DFT results

When V3PtN in C2/m is calculated with r2SCAN+SOC (remark: doubtful: it includes the strain energy of another functional's geometry), the formation energy is -0.83 eV per atom. When ordered Cd0.5Mg0.375Zn0.125S0.25Te0.75 in Cm is calculated with PET-OMat-S (machine-learned potential), the bulk modulus K is 38 GPa. When CsCrSe2 in R-3m is calculated with PBEsol+DMFT, the long-time d-shell moment in the paramagnet (maximum over sites) is 3.287 μ_B and the highest instantaneous on-site magnetic moment of the d electrons is 3.478 μ_B. We ran r²SCAN on a (10-10) slab of Sc3Cu3SiGe2 in P-62m (5.6 Å thick) and found that its density of states N(E) averaged over approximately EF ± 0.2 eV is 0.420 states/eV per atom. When rock-salt YBi in Fm-3m is calculated with PET-OMat-S (machine-learned potential), the bulk modulus K is 51 GPa. We ran r²SCAN on the neutral point defect In_P (site 5 of 6) in ordered In0.5Ga0.5P0.75As0.25 in P3m1 (cell size N_atoms = 48) and found that its calculated energy gap between occupied and unoccupied states is 0.000 eV. We ran GGA-PBEsol on the point defect Sn_As in RbK2Cu3As2 in R-3m (1-in-8 replacement) and found that its substitution energy E_sub is 1.85 eV. We ran AM05 on a (11-20) slab of ordered W0.25Mo0.75Ru in P-6m2 (6.9 Å thick) (remark: doubtful) and found that its density of states N(E) averaged over approximately EF ± 0.2 eV is 1.171 states/eV per atom. When TmS in Fm-3m is calculated with DFT-LDA (remark: doubtful: the average over energy may be far from the value at the Fermi level itself, and can even change the other way), the density of states N(E) averaged over approximately EF ± 0.2 eV is 7.119 states/eV per atom. We ran HSE on TiMnO4 in P2/c (remark: not the ground state) and found that its calculated energy band gap is 2.60 eV. When NaLi2InF6 in R3 is calculated with GW (G₀W₀@HSE06), the calculated widest band gap in the vicinity of the Fermi level is 10.20 eV and the calculated energy gap between occupied and unoccupied states is 10.20 eV. When the neutral point defect Vac_Cr in CrPt5P in P4/mmm (cell size N_atoms = 28) is calculated with GGA-PBEsol, the average outward movement of the atoms coordinating the defect site is -0.005 Å and the largest atomic shift in the host crystal is 0.017 Å.